Computed values

Fe3Pt2Ni3 [P4mm], Cu substituting for Fe (next to 6 Fe, 2 Ni and 4 Pt), 1 in 12 | MACE-MPA-0 (machine-learned potential) | substitution energy E_sub: 0.21 eV
Rh7Pt5 [C2/m], Fe substituting for Rh (next to 5 Pt and 7 Rh), 1 in 21 | SevenNet-0 (machine-learned potential) | substitution energy E_sub: -0.05 eV
Ti₅In₁₁ [P4mm], Sn_In defect (site 1 of 7), 1 out of 22 | DFT (PBEsol) | substitution energy E_sub: 0.06 eV
Mg2Ni3B [R-3m], Au substituting for Ni, 1 in 12 | MACE-MPA-0 (machine-learned potential) | substitution energy E_sub: 0.26 eV
La6Sn2NO [Fm-3m], P substituting for N, 1 in 4 | HSE06 hybrid DFT (remark: doubtful) | substitution energy E_sub: 1.21 eV
tetragonal YSi₂, Sb_Si defect, 1 out of 36 | SevenNet-l3i5 (machine-learned potential) | substitution energy E_sub: 0.37 eV
ordered Hf₀.₅Zr₀.₅As₀.₅P₀.₅ [P6̄m2], S_P defect, 1 out of 8 | SG4 (remark: doubtful: it includes the strain energy of another functional's geometry) | substitution energy E_sub: -0.12 eV
alpha-quartz GeO₂ [P3₁21], Ni_Ge defect, 1 out of 9 | HSE06 hybrid DFT | substitution energy E_sub: 5.09 eV